{"compound": "rhombohedral CrCl3", "space_group": "R-3", "system": "Cd substituting for Cr, 1 in 8", "method": "vdW-DF-cx", "total magnetic moment per cell [μB]": 20, "maximum local spin moment [μB]": 2.928}
{"compound": "Y2BiTe (11-20) surface", "space_group": "R-3m", "system": "6.6 Å thick film", "method": "r2SCAN+D3(BJ)-ATM+SOC", "calculated band gap Eg [eV]": 0.00}
{"compound": "IrCo5 (10-10) surface", "space_group": "P-62m", "system": "11.3 Å thick film", "method": "DFT-PBEsol", "electronic DOS in a window of about ±0.2 eV centered on the Fermi energy [states/eV per atom]": 1.120, "electron spin polarization in an energy window around EF [%]": -36.59, "maximum local spin moment [μB]": 1.956}
{"compound": "Ir2PdSi2", "space_group": "P4/mbm", "system": "(100) surface, 10.5 Å film", "method": "hybrid DFT (HSE06)", "calculated band gap Eg [eV]": 0.00}
{"compound": "CaMg5ZnCu", "space_group": "Imm2", "method": "PET-OMat-S (machine-learned potential)", "Debye temperature from elastic constants [K]": 292.2}
{"compound": "ZrCuGeAs", "space_group": "P4/nmm", "system": "silicon at the germanium position (Si_Ge), doped with 25% silicon", "method": "MS0", "electronic DOS in a window of about ±0.4 eV centered on the Fermi energy [states/eV per atom]": 0.209}
{"compound": "Cu3Au-type VIr3", "system": "palladium at the iridium position (Pd_Ir), 1 out of 24", "method": "DFT-PBEsol", "energy of substitution [eV]": 0.60}
{"compound": "Ba3FeSb2O6", "space_group": "P-3m1", "method": "DFT-PBEsol", "remark": "not the ground state", "C13 [GPa]": 36.35, "C33 [GPa]": 175.5, "C44 [GPa]": 31.86, "maximum local spin moment [μB]": 3.498, "isotropic Poisson ratio (VRH)": 0.306, "polycrystalline longitudinal elastic wave velocity vl [km/s]": 4.442}